## ZnO, -2.4% biaxial strain in the (0001) plane, other dimensions held
DFT-PBEsol results
remark: doubtful
strain energy E_s: 14.40 meV per atom

## Ti4ZnPbC2 (P-6m2), -1% uniaxial strain along [11-20]
DFT-PBE results
strain energy E_s: 1.159 meV per atom
uniaxial stress (tension positive): -2.474 GPa

## HfV2H4 (I41/a), -1% biaxial strain in the (100) plane
MACE-MPA-0 (machine-learned potential) results
strain energy E_s: 1.368 meV per atom
mean in-plane normal stress in the tension-positive convention: -2.712 GPa

## W₅Ge₃ (P6₃/mcm), +1% biaxial strain in the (10-10) plane, other dimensions held
SevenNet-0 (machine-learned potential) results
strain energy E_s: 2.526 meV per atom
mean in-plane normal stress in the tension-positive convention: 3.744 GPa

## PtNi4Zn5 (C2/m), -3% uniaxial strain along [100]
PET-OMat-S (machine-learned potential) results
strain energy E_s: 3.658 meV per atom
uniaxial stress (tension positive): -2.865 GPa

## Si5C3Ge2 (Imm2), +1% biaxial strain in the (001) plane
PET-OMat-S (machine-learned potential) results
strain energy E_s: 1.788 meV per atom
mean in-plane normal stress in the tension-positive convention: 2.040 GPa

## GeSb₂SeTe₃, 2D sheet, +3.6% uniaxial strain in its plane, at right angles to a shortest lattice vector
MACE-MPA-0 (machine-learned potential) results
strain energy E_s: 4.599 meV per atom
in-plane uniaxial stress (+ tensile, − compressive): 1.835 N/m

## VLi₈O₆ (R3̄), -2% biaxial strain in the (0001) plane
SevenNet-0 (machine-learned potential) results
strain energy E_s: 4.177 meV per atom
mean in-plane normal stress in the tension-positive convention: -4.067 GPa

## ordered In₀.₅Ga₀.₅P₀.₅As₀.₅ (R3m), +1.2% biaxial strain in the (0001) plane
DFT-PBEsol results
strain energy E_s: 2.599 meV per atom
mean in-plane normal stress in the tension-positive convention: 1.546 GPa

## NiCoFe₂ (P4mm), +3% uniaxial strain along [110]
PET-OMat-S (machine-learned potential) results
strain energy E_s: 7.590 meV per atom
uniaxial stress (tension positive): 7.265 GPa

## mohite (SnCu₂S₃), -3% biaxial strain in the (001) plane, other dimensions held
DFT-PBE results
strain energy E_s: 20.21 meV per atom
mean in-plane normal stress in the tension-positive convention: -5.381 GPa

## ordered Hg₀.₅Zn₀.₅S₀.₅Se₀.₅ (R3m), +2% uniaxial strain along [0001]
DFT-PBEsol results
strain energy E_s: 2.334 meV per atom
uniaxial stress (tension positive): 1.656 GPa

## ordered Si₂.₅Ge₀.₅C₂ (Cm), +2.4% biaxial strain in the (001) plane
PET-OMAD-S (machine-learned potential) results
strain energy E_s: 14.79 meV per atom
mean in-plane normal stress in the tension-positive convention: 8.024 GPa

## cubic ZrBaO₃, +0.8% uniaxial strain along [111]
rigid-ion Morse (force field) results
strain energy E_s: 0.632 meV per atom
uniaxial stress (tension positive): 1.714 GPa

## Ti₂ZrPb₃O₉ (P4mm), +2.4% biaxial strain in the (100) plane, other dimensions held
DFT-PBE results
strain energy E_s: 7.388 meV per atom
mean in-plane normal stress in the tension-positive convention: 3.185 GPa

## SnTiBa₂O₆ (P4/mmm), +1% biaxial strain in the (100) plane
DFT-PBEsol results
strain energy E_s: 2.765 meV per atom
mean in-plane normal stress in the tension-positive convention: 3.271 GPa

## NaCuO (I4/mmm), -2.4% biaxial strain in the (001) plane
DFT-PBE results
strain energy E_s: 8.088 meV per atom

## LiBiTiSnO6 (R3), +1.5% uniaxial strain along [11-20]
PET-OMat-S (machine-learned potential) results
strain energy E_s: -0.045 meV per atom
uniaxial stress (tension positive): 0.070 GPa

## GeBi₂Te₄ (R3̄m), -3% biaxial strain in the (0001) plane, other dimensions held
DFT (LDA) results
strain energy E_s: 20.43 meV per atom
mean in-plane normal stress in the tension-positive convention: -3.675 GPa

## PbSiO₃ (Pm3̄m), +2.25% shear strain between [001] and [110]
DFT (LDA) results
strain energy E_s: 3.487 meV per atom
shear stress: 5.021 GPa

## SrAl4 (I4/mmm), +3% uniaxial strain along [001]
revPBE+D3(BJ) results
strain energy E_s: 6.868 meV per atom
uniaxial stress (tension positive): 3.261 GPa

## Co₂GeS₂Se (P2₁), +1.2% biaxial strain in the (010) plane
PET-OMat-S (machine-learned potential) results
strain energy E_s: 3.895 meV per atom
mean in-plane normal stress in the tension-positive convention: 3.482 GPa

## orthorhombic Ca₂Ge, -1% biaxial strain in the (001) plane
PET-MAD-S 1.6+D3(BJ) (machine-learned potential) results
strain energy E_s: 1.191 meV per atom
mean in-plane normal stress in the tension-positive convention: -0.715 GPa

## TiHfC (R3m), -0.5% biaxial strain in the (0001) plane
MACE-MPA-0 (machine-learned potential) results
strain energy E_s: 0.795 meV per atom
mean in-plane normal stress in the tension-positive convention: -1.740 GPa